r2SCAN+rVV10 predicts that Sc2ZrNiAu2Al3 (Amm2) has a heat of formation of -0.77 eV atom⁻¹.
PET-OMat-S (machine-learned potential) gives the Zn-Ga-Al compound ZnGa4Al5 (P2/m) a Voigt–Reuss–Hill shear modulus of 7.09 GPa, a VRH-averaged elastic modulus E of 20.35 GPa, a Poisson's ratio from the Hill-averaged bulk and shear moduli of 0.435, an aggregate compressional wave velocity V_P of 3.651 km s⁻¹, a S-wave velocity of the polycrystalline material of 1.238 km s⁻¹ and a θ_D from the mean sound velocity of 162.4 K.
r2SCAN gives Rb2PtAs2 (Cmcm) a mean atomic volume of 31.0 Å^3/atom.
LAK predicts that O substituting for C in V2AlC MAX phase (P63/mmc) (1 in 8) (remark: doubtful: it includes the strain energy of another functional's geometry) has a substitution energy E_sub of -1.92 eV.
HSE06 gives Cu2HgGeS3Se (Cm) a calculated largest energy gap near the Fermi level of 1.022 eV and a calculated HOMO-LUMO gap of 1.022 eV.
MS1 gives the (001) facet of V-Mo-Mn compound V6Mo2Mn (C2/m) (film thickness 12.6 Å) an electronic density of states near the Fermi level (within about 0.2 eV) of 1.041 states/eV per atom.
r2SCAN predicts that Cd3HgMg2O6 (P1) has a heat of formation of -1.61 eV atom⁻¹.
HSE06 gives the (100) facet of Ba-Zr-Ir compound BaZrIr (P4/nmm) (film thickness 7.0 Å) an electron work function of 2.73 eV.